First-principles data

IF5 (space group Cmc21) was studied in r²SCAN+D3(BJ), where its lowest optical phonon at the zone centre (negative if imaginary) equals -42.15 cm⁻¹.

Within TPSSh, CuAu-type CuInS2 is found to have a calculated band gap of 0.8 eV. Experiment gives CuInS2 (I-42d) a band gap of 1.53 eV (bulk).